Simulation summary

GGA-PBEsol gives Nb2WVO8 (Cmm2) (remark: not the ground state) a net moment of 0.19 μB/atom.